Computed values

| Crystal | Space group | Case | Theory | Result |
|---|---|---|---|---|
| trigonal MoP | P3m1 | La$_{\mathrm{Mo}}$, 1 in every 18 substituted | HSE06 hybrid DFT | density of electronic states g(E) within roughly 0.4 eV on either side of the Fermi level 0.322 states/eV per atom |
| D019 Fe$_3$Ga(10$\bar{1}$0) slab | - | 13.2 Å thin film | r2SCAN meta-GGA | density of electronic states g(E) within roughly 0.2 eV on either side of the Fermi level 0.618 states/eV per atom; spin polarization around the Fermi energy -38.38 %; highest spin moment of any atom 2.752 μ_B |